Simulation summary

CaZrIr2Al (100) (I-4m2), 8.4 Å thick layer / PBEsol / work function: 3.7 eV
Mg3PtAl3Ge2 (10-10) (P-62m), 11.7 Å thick layer / r2SCAN / work function: 3.9 eV
LiP (010) (P2_1/c), 9.8 Å thick layer / PBEsol / work function: 4.3 eV
Nb8Ni (100) (I4/mmm), 9.6 Å thick layer / r²SCAN+rVV10 / work function: 3.8 eV
ScPdIn2 (001) (Cmcm), 10.9 Å thick layer / LDA (remark: doubtful: the differences between the cells may be largely numerical noise or rounding) / work function: 4.0 eV
Ru2Rh2NiAl5 (P4mm), (110) surface, 8.4 Å film / r2SCAN / work function: 4.8 eV
NbW, (111) film, ≈7 Å thick, Nb → Mo substitution at the outermost Nb sites / PBEsol / work function: 4.2 eV
Hf2Ti4In3 (100) (C2/m), 13.8 Å thick layer / PBEsol / work function: 3.9 eV
Zr4AsN2S (11-20) (P-6m2), 5.1 Å thick layer / LDA / work function: 3.8 eV
Sc5Co4Sn (110) (P4/mmm), 6.5 Å thick layer / HSE06 (remark: doubtful) / work function: 3.9 eV
Ti2Bi (I4/mmm), (100) surface, 4.1 Å film / HSE06 (remark: doubtful: the cells may differ in a second way, such as a distortion that only some of them made, so their differences needn't come from the stated change) / work function: 3.8 eV
Sc5Bi (010) (Cmmm), 7.0 Å thick layer / HISS / work function: 3.8 eV